Simulation summary

The reaction Si-CH3 + H2O → Si-OH + CH4 of one molecule with one Si-CH3 bond in hydrogenated amorphous SiCN with 39 atomic percent hydrogen (simulated as Si₃₆N₂₂C₂₈H₅₄) (scissile bond of 1.86 Å chosen to give a low-energy transition structure, attacked Si center bearing 3 N and 1 C, departing C bearing 3 H and 1 Si, angled 109°, 112° and 113° from that bond) was studied in transition-state theory on r²SCAN+rVV10 (remark: not checked against measurements; the glass is a bond-switching model; may be several orders of magnitude too high; no tunnelling or back reaction), where its log10 of the first-order rate constant in s⁻¹ at 25 °C for a molecule adjacent to the bond equals -18.7 and its log10(r/s⁻¹) for the per-bond rate r at 25 °C and an equilibrium gas pressure of 1 bar equals -19.1. outward diffusion of O at the Al-terminated γ-TiAl(110) surface (indices of the four-atom cell, 1.5 O atoms/nm², from its most stable site up to 2.15 Å deep to that on the surface) was studied in RPBE + harmonic transition-state theory on rescaled rev-vdW-DF2 geometries and vibrations (remark: not checked against measurements), where its log10 k (k in s⁻¹) at 200 °C equals 2.5, its log10 k (k in s⁻¹) at 300 °C equals 4.3 and its log10 k (k in s⁻¹) at 400 °C equals 5.6. Within r²SCAN+rVV10 + harmonic transition-state theory on rescaled rev-vdW-DF2 geometries and vibrations, B out-diffusion at the Al/Ni-terminated NiAl(110) surface (boron at 1.4 atoms per nm², moving from its lowest energy minimum at depths of 2.15 to 4.3 Å to its lowest at depths up to 2.15 Å) (remark: not checked against measurements; a whole plane shifted sideways, so it may depend on the slab's size) is found to have a log10 k (k in s⁻¹) at 200 °C of 12.5, a log10 k (k in s⁻¹) at 300 °C of 12.6 and a log10 k (k in s⁻¹) at 400 °C of 12.6. outward diffusion of H at the Ru/Si-terminated CsCl-type RuSi(110) surface (H_sub → H_ads without quantum tunneling, 1.4 atoms nm⁻², minimum-energy sites, subsurface site taken within the first 2.15 Å) was studied in RPBE + harmonic transition-state theory on rescaled rev-vdW-DF2 geometries and vibrations (remark: not checked against measurements), where its log10 k (k in s⁻¹) at 200 °C equals 13.0, its log10 k (k in s⁻¹) at 300 °C equals 13.1 and its log10 k (k in s⁻¹) at 400 °C equals 13.1. N out-diffusion at the Al/Sc-terminated Al₃Sc(111) surface (subsurface (up to 2.15 Å deep) → surface, most stable site of each, for the weakest-bound N at 4.6 atoms/nm² (4/cell), others still adsorbed) was studied in BEEF-vdW + harmonic transition-state theory on rescaled rev-vdW-DF2 geometries and vibrations (remark: not checked against measurements), where its log10 k (k in s⁻¹) at 200 °C equals 5.6, its log10 k (k in s⁻¹) at 300 °C equals 6.9 and its log10 k (k in s⁻¹) at 400 °C equals 7.8. The reaction Al-O + H2 → Al-H + H-O of one molecule with one Al-O bond in amorphous Al2O3 (at one 1.79 Å bond picked as typical, with the attacked Al bonded to 5 O, and the leaving O to 3 Al at angles of 121° and 129° to the bond) was studied in transition-state theory on r²SCAN+rVV10 (remark: not checked against measurements; a learned potential made the glass; the search is unsure in glasses with a metal; includes the molecule's move from another atom, where it may react more easily; rough, as the saddle's unstable mode wasn't resolved; the attacked bond doesn't fully break; a higher saddle may lie on the way; no tunnelling or back reaction), where its log10 of the first-order rate constant in s⁻¹ at 400 °C for a molecule adjacent to the bond equals 0.2 and its log10 of the first-order rate constant in s⁻¹ at 900 °C for a molecule adjacent to the bond equals 5.5. Within BEEF-vdW + harmonic transition-state theory on rescaled rev-vdW-DF2 geometries and vibrations, inward diffusion of N at the Al-terminated RuAl(100) surface (1.4 N atoms/nm², from its most stable site up to 2.15 Å deep to that 2.15 to 4.3 Å deep) (remark: not checked against measurements) is found to have a log10 k (k in s⁻¹) at 200 °C of -5.1, a log10 k (k in s⁻¹) at 300 °C of -1.9 and a log10 k (k in s⁻¹) at 400 °C of 0.4. The reaction Si-CH3 + H2 → Si-H + CH4 of one molecule with one Si-CH3 bond in porous organosilicate glass (SiCOH) with two methyl groups to three Si (modelled as Si27C18O45H54) (at one 1.84 Å bond picked for a low transition state, with the attacked Si bonded to 3 O and 1 C, and the leaving C to 3 H and 1 Si at angles of 110°, 111° and 111° to the bond) was studied in transition-state theory on r²SCAN+rVV10 (remark: not checked against measurements; the glass is a bond-switching model; other bonds change too; may be several orders of magnitude too high; no tunnelling or back reaction), where its log10 of the first-order rate constant in s⁻¹ at 25 °C for a molecule adjacent to the bond equals -41.6 and its log10(r/s⁻¹) for the per-bond rate r at 25 °C and an equilibrium gas pressure of 1 bar equals -43.5. carbon outdiffusion at the iridium (111) surface (1.7 C atoms/nm², from the most stable subsurface site within 2.15 Å of the surface to the most stable surface site) was studied in RPBE + harmonic transition-state theory on rescaled rev-vdW-DF2 geometries and vibrations, where its log10 k (k in s⁻¹) at 200 °C equals 9.5, its log10 k (k in s⁻¹) at 300 °C equals 10.1 and its log10 k (k in s⁻¹) at 400 °C equals 10.6. Within r²SCAN+rVV10 + harmonic transition-state theory on rescaled rev-vdW-DF2 geometries and vibrations, outward diffusion of F at the Si-terminated C54-TiSi2(111) surface (axes a < b < c, the most weakly bound atom of an adsorbed layer of 4.4 F atoms/nm² (3 per cell), with the others left on the surface, from its most stable site 2.15 to 4.3 Å deep to that up to 2.15 Å deep) (remark: not checked against measurements; the clean surface is partly reconstructed; a lower route may have been missed) is found to have a log10 k (k in s⁻¹) at 200 °C of 8.8, a log10 k (k in s⁻¹) at 300 °C of 9.5 and a log10 k (k in s⁻¹) at 400 °C of 10.0. The reaction Ti-O + HF → Ti-F + H-O of one molecule with one Ti-O bond in glassy TiO₂ (attack on the Ti of an TiO5 unit at one 1.78 Å bond chosen for a low saddle point, leaving O shared by 2 Ti with a bridging angle of 131°) was studied in transition-state theory on r²SCAN+rVV10 (remark: not checked against measurements; a learned potential made the glass; other bonds change too; may be several orders of magnitude too high; the search is unsure in glasses with a metal; includes the molecule's move from another atom, where it may react more easily; the attacked bond doesn't fully break; no tunnelling or back reaction), where its log10 of the first-order rate constant in s⁻¹ at 25 °C for a molecule adjacent to the bond equals 11.6. migration of the O atom deeper into CoSi₂ at its Si-terminated (111) surface (2.0 × 10¹⁴ O atoms/cm², from the preferred adsorption site to the preferred site up to 2.58 Å below the surface) was studied in BEEF-vdW + harmonic transition-state theory on rescaled rev-vdW-DF2 geometries and vibrations (remark: not checked against measurements; the thin clean slab is slightly more stable with its upper planes slid), where its log10 k (k in s⁻¹) at 200 °C equals -9.9, its log10 k (k in s⁻¹) at 300 °C equals -6.0 and its log10 k (k in s⁻¹) at 400 °C equals -3.2.